At the DD-PBE0 on HSE06 geometries level, the H-H pair (H$_{i}$–H$_{i}$) in monoclinic HfO$_2$ (space group P2$_1$/c, No. 14) (charge -1, spin 1/2, about Ci symmetry, nucleus: Hf with 7 O at 2.04 to 2.25 Å, 4.39 Å from the atom with the most spin, mean of 2 alike) (remark: hardly checked against measurements for such a metal; this charge is never the stable one; the orbital term is left out, and may be large; the isotropic part lacks core polarization) shows an isotropic hyperfine coupling constant of ¹⁷⁷Hf of 17.1 MHz and a ¹⁷⁷Hf dipolar HFC A$_{dip}$ (A∥ = A$_{iso}$ + 2A_dip) of 0.42 MHz.
At the DD-PBE0 on HSE06 geometries level, the N-vacancy pair (N$_{O}$–Vac$_{O}$) in hafnon (HfSiO$_4$) (charge 0, spin 1/2, about Cs symmetry, nucleus: Hf with 1 N at 2.11 Å and 7 O at 2.12 to 2.33 Å, 3.54 Å from the atom with the most spin) (remark: this charge is never the stable one; the isotropic part lacks core polarization) shows an isotropic hyperfine coupling constant of ¹⁷⁷Hf of 64.6 MHz and a ¹⁷⁷Hf dipolar HFC A$_{dip}$ (A∥ = A$_{iso}$ + 2A_dip) of 3.75 MHz.
According to hybrid DFT (HSE06), C on O's site next to a vacancy of O in HfZrO4 (space group Pc) (polar orthorhombic phase, Hf and Zr in alternate (001) planes, charge +1, spin 1/2, on the O site with 2 Hf and 2 Zr at a mean 2.19 Å and the O site with 2 Hf and 2 Zr at a mean 2.19 Å, about C1 symmetry, nucleus: Hf with 7 O at 2.03 to 2.26 Å, 4.45 Å from the atom with the most spin) (remark: this charge is never the stable one; the isotropic part lacks core polarization) has an isotropic hyperfine coupling constant of ¹⁷⁷Hf of 16.8 MHz and a ¹⁷⁷Hf dipolar HFC A$_{dip}$ (A∥ = A$_{iso}$ + 2A_dip) of 1.38 MHz.